{"compound": "lithium aluminum disulfide", "space_group": "I-42d, tetragonal", "method": "optPBE-vdW", "formation energy per atom [eV/atom]": -1.48}